formula, system, theory, remark, calculated harmonic O-H stretch frequency [cm-1], interatomic distance of the O–H bond [angstrom], Bader charge of H [e]
interstitial H in amorphous Ga-Zn oxide (Ga:Zn = 5:1), "charge +1, as a hydroxyl whose O is bonded to Ga at 1.88 Å, Ga at 2.00 Å, with the next O 1.75 Å from H", r2SCAN, a learned potential made the glass; this method's wavenumbers just missed their lab check, 3294, 0.986, 0.63
H_i in amorphous Ga2O3, "charge -1, as a hydroxyl whose O is bonded to Ga at 1.88 Å, Ga at 1.92 Å, with the next O 2.56 Å from H", r2SCAN, a learned potential made the glass; this method's wavenumbers just missed their lab check, 2732, 1.012, 0.50